| compound | case | theory | remark | result |
|---|---|---|---|---|
| bare Cu(100) | ordered monolayer of the carboxylic acid C7H5F9O2 (R-COOH → RCOO* + ½ H2, R = 1H,1H,2H,2H-perfluorohexyl), 2.63 molecules per nm², 1 per cell | r²SCAN+rVV10 on rev-vdW-DF2 geometries | not checked against measurements | monolayer formation energy per molecule from the uncoated substrate and the vapor (negative values favorable) -1.68 eV; surface work function prior to functionalisation 4.67 eV |
| bare Ir(111) | ordered monolayer of the amine C4H11N (R-NH2 → RNH2*, R = butyl), 5.24 molecules per nm², 1 per cell | r²SCAN+rVV10 on rev-vdW-DF2 geometries | not checked against measurements; a thicker slab probably binds a little more strongly | monolayer formation energy per molecule from the uncoated substrate and the vapor (negative values favorable) -1.38 eV |
| pristine (110) face of RuO2 | ordered monolayer of the sulfonic acid C8H18O3S (R-SO3H → RSO3* + H*, R = octyl, H* on a surface anion), molecular coverage 2.55 nm⁻², 1 per periodic cell | BEEF-vdW on rev-vdW-DF2 geometries | not checked against measurements; r2SCAN+rVV10's magnetism here may be an artefact; without spin, though the layer may be magnetic | monolayer formation energy per molecule from the uncoated substrate and the vapor (negative values favorable) -3.01 eV |
| bare θ-TaN(0001), ending in Ta | ordered monolayer of the carboxylic acid C5H10O2 (R-COOH → RCOO* + ½ H2, R = butyl), 3.84 molecules per nm², 2 per cell | r²SCAN+rVV10 on rev-vdW-DF2 geometries | not checked against measurements; the uncoated surface has a lower, rebuilt form; a carboxylate has bent over, and binds through its carbon too | monolayer formation energy per molecule from the uncoated substrate and the vapor (negative values favorable) -3.83 eV |
| pristine m-HfO2(001) | ordered monolayer of the thiol C7H8S (R-SH → RS* + H*, R = benzyl, H* on a surface anion), molecular coverage 2.53 nm⁻², 2 per periodic cell | optB88-vdW on rev-vdW-DF2 geometries | not checked against measurements; the surface may rebuild to a lower form; includes a rearrangement of the surface | monolayer formation energy per molecule from the uncoated substrate and the vapor (negative values favorable) -2.16 eV |
| pristine (0001) facet of Ru | ordered monolayer of the thiol C6HF5S (R-SH → RS* + ½ H2, R = pentafluorophenyl), molecular coverage 3.97 nm⁻², 2 per periodic cell | r²SCAN+rVV10 on rev-vdW-DF2 geometries | not checked against measurements | monolayer formation energy per molecule from the uncoated substrate and the vapor (negative values favorable) -2.66 eV; surface work function prior to functionalisation 5.17 eV |
| bare TiO2(110) in the rutile structure | ordered monolayer of the thiol C6H6S (R-SH → RS* + H*, R = phenyl, H* on a surface anion), molecular coverage 5.23 nm⁻², 2 per periodic cell | r²SCAN+rVV10 on rev-vdW-DF2 geometries | not checked against measurements; sensitive to the slab's thickness; not every molecule is bonded to the surface; protons moved, so the layer isn't quite the equation's product | monolayer formation energy per molecule from the uncoated substrate and the vapor (negative values favorable) -0.96 eV |
| bare SnO2(110) in the rutile structure | ordered monolayer of the phosphonic acid C2H7O3P (R-PO(OH)2 → RPO3H* + H*, R = ethyl, H* on a surface anion), molecular coverage 2.33 nm⁻², 1 per periodic cell | optB88-vdW on rev-vdW-DF2 geometries | not checked against measurements; sensitive to the slab's thickness; protons moved, so the layer isn't quite the equation's product | monolayer formation energy per molecule from the uncoated substrate and the vapor (negative values favorable) -4.01 eV |
| clean hexagonal La2O3(0001) | ordered monolayer of the phosphonic acid C12H27O3P (R-PO(OH)2 → RPO3H* + H*, R = dodecyl, H* on a surface anion), molecular coverage 4.99 nm⁻², 2 per periodic cell | r²SCAN+rVV10 on rev-vdW-DF2 geometries | not checked against measurements; protons moved, so the layer isn't quite the equation's product; includes a rearrangement of the surface | monolayer formation energy per molecule from the uncoated substrate and the vapor (negative values favorable) -3.65 eV |
| bare GeO2(110) in the rutile structure | ordered monolayer of the carboxylic acid C19H38O2 (R-COOH → RCOO* + H*, R = octadecyl, H* on a surface anion), molecular coverage 3.74 nm⁻², 2 per periodic cell | r²SCAN+rVV10 on rev-vdW-DF2 geometries | not checked against measurements; sensitive to the slab's thickness | monolayer formation energy per molecule from the uncoated substrate and the vapor (negative values favorable) -3.71 eV |
| bare tetragonal SrTiO3(001), SrO-ended | ordered monolayer of the carboxylic acid C11H5F17O2 (R-COOH → RCOO* + H*, R = 1H,1H,2H,2H-perfluorodecyl, H* on a surface anion), molecular coverage 1.65 nm⁻², 1 per periodic cell | rev-vdW-DF2 | not checked against measurements | monolayer formation energy per molecule from the uncoated substrate and the vapor (negative values favorable) -3.13 eV; reaction energy per unit area relative to the uncoated surface and gas-phase molecules (negative = favorable) -5.2 eV/nm² |
| bare Ag(111) | ordered monolayer of the alkyne C20H38 (R-C≡CH → RCC* + ½ H2, R = octadecyl), 4.63 molecules per nm², 1 per cell | optB88-vdW on rev-vdW-DF2 geometries | not checked against measurements | monolayer formation energy per molecule from the uncoated substrate and the vapor (negative values favorable) -2.16 eV |
| bare Rh(111) | ordered monolayer of the carboxylic acid C12H22O2 (R-COOH → RCOO* + ½ H2, R = undec-10-enyl), 5.36 molecules per nm², 1 per cell | r²SCAN+rVV10 on rev-vdW-DF2 geometries | not checked against measurements | monolayer formation energy per molecule from the uncoated substrate and the vapor (negative values favorable) -1.79 eV; surface work function prior to functionalisation 5.25 eV |
| pristine (110) facet of Ta | ordered monolayer of the sulfonic acid C10H5F17O3S (R-SO3H → RSO3* + ½ H2, R = 1H,1H,2H,2H-perfluorodecyl), molecular coverage 3.26 nm⁻², 1 per periodic cell | optB88-vdW on rev-vdW-DF2 geometries | not checked against measurements | monolayer formation energy per molecule from the uncoated substrate and the vapor (negative values favorable) -3.83 eV |
| bare ZrN(100) | ordered monolayer of the phosphonic acid C6H7O3P (R-PO(OH)2 → RPO3H* + ½ H2, R = phenyl), 4.77 molecules per nm², 2 per cell | rev-vdW-DF2 | not checked against measurements | monolayer formation energy per molecule from the uncoated substrate and the vapor (negative values favorable) -4.13 eV; reaction energy per unit area relative to the uncoated surface and gas-phase molecules (negative = favorable) -19.7 eV/nm²; surface work function prior to functionalisation 2.75 eV |
| bare TiN(100) | ordered monolayer of the thiol C7H8S (R-SH → RS* + ½ H2, R = benzyl), 3.2 molecules per nm², 2 per cell | optB88-vdW on rev-vdW-DF2 geometries | not checked against measurements | monolayer formation energy per molecule from the uncoated substrate and the vapor (negative values favorable) -1.79 eV |
| pristine (111) facet of Au | ordered monolayer of the carboxylic acid C12H22O2 (R-COOH → RCOO* + ½ H2, R = undec-10-enyl), molecular coverage 3.92 nm⁻², 2 per periodic cell | rev-vdW-DF2 | not checked against measurements; without the herringbone reconstruction | monolayer formation energy per molecule from the uncoated substrate and the vapor (negative values favorable) -0.55 eV; reaction energy per unit area relative to the uncoated surface and gas-phase molecules (negative = favorable) -2.2 eV/nm²; surface work function prior to functionalisation 5.49 eV |
| H-capped Ge(111) (every first-layer Ge bearing a single H) | ordered monolayer of the alkyne C20H38 (Ge-H* + R-C≡CH → Ge-CH=CHR*, R = octadecyl), molecular coverage 3.61 nm⁻², 1 per periodic cell | optB88-vdW on rev-vdW-DF2 geometries | not checked against measurements | monolayer formation energy per molecule from the uncoated substrate and the vapor (negative values favorable) -4.03 eV |
| pristine (0001) facet of Re | ordered monolayer of the carboxylic acid C9H18O2 (R-COOH → RCOO* + ½ H2, R = octyl), molecular coverage 4.36 nm⁻², 2 per periodic cell | BEEF-vdW on rev-vdW-DF2 geometries | not checked against measurements | monolayer formation energy per molecule from the uncoated substrate and the vapor (negative values favorable) -1.67 eV; surface work function prior to functionalisation 5.23 eV |
| hydroxylated α-Al2O3(0001) surface with 15.3 bridging OH groups per nm² | ordered monolayer of the aminosilane C15H36N2Si (O-H* + R-SiMe2(NMe2) → O-SiMe2R* + HNMe2, R = 11-aminoundecyl), molecular coverage 3.41 nm⁻², 2 per periodic cell | r²SCAN+rVV10 on rev-vdW-DF2 geometries | not checked against measurements | monolayer formation energy per molecule from the uncoated substrate and the vapor (negative values favorable) -0.24 eV |
| diamond(111) fully terminated by H, one H per top-layer C atom | ordered monolayer of the alkyne C14H26 (C-H* + R-C≡CH → C-CH=CHR*, R = dodecyl), molecular coverage 4.56 nm⁻², 1 per periodic cell | BEEF-vdW on rev-vdW-DF2 geometries | not checked against measurements | monolayer formation energy per molecule from the uncoated substrate and the vapor (negative values favorable) -1.66 eV |
| pristine (110) face of RuAl | ordered monolayer of the sulfonic acid C4H10O3S (R-SO3H → RSO3* + ½ H2, R = butyl), molecular coverage 3.19 nm⁻², 2 per periodic cell | rev-vdW-DF2 | not checked against measurements; r2SCAN+rVV10's magnetism here may be an artefact | monolayer formation energy per molecule from the uncoated substrate and the vapor (negative values favorable) -1.90 eV; reaction energy per unit area relative to the uncoated surface and gas-phase molecules (negative = favorable) -6.1 eV/nm²; surface work function prior to functionalisation 4.95 eV |
| pristine m-ZrO2(-111) | ordered monolayer of the alcohol C8H18O (R-OH → RO* + H*, R = octyl, H* on a surface anion), molecular coverage 2.25 nm⁻², 1 per periodic cell | rev-vdW-DF2 | not checked against measurements | monolayer formation energy per molecule from the uncoated substrate and the vapor (negative values favorable) -1.99 eV; reaction energy per unit area relative to the uncoated surface and gas-phase molecules (negative = favorable) -4.5 eV/nm² |
| pristine (110) face of NiAl | ordered monolayer of the thiol C11H24S (R-SH → RS* + ½ H2, R = undecyl), molecular coverage 4.33 nm⁻², 1 per periodic cell | r²SCAN+rVV10 on rev-vdW-DF2 geometries | not checked against measurements | monolayer formation energy per molecule from the uncoated substrate and the vapor (negative values favorable) -2.06 eV; surface work function prior to functionalisation 4.90 eV |